| Formula | System | Theory | Remark | a_iso(¹⁹F) [MHz] | Anisotropic ¹⁹F hyperfine constant b (A∥ = a + 2b) [MHz] |
|---|---|---|---|---|---|
| 4H-SiC | scandium-fluorine pair (Sc_Si–Fᵢ), 4H polytype, charge -1, spin 1/2, on the quasi-cubic site of Si, about C1 symmetry, nucleus: F with 3 Si at 1.88 to 2.14 Å and 1 Sc at 2.11 Å, part of the defect, 2.21 Å from the atom with the most spin | r2SCAN on HSE06 geometries | this charge is never the stable one; in a test radical the isotropic part was over 25% off the all-electron value | 48.2 | 39.6 |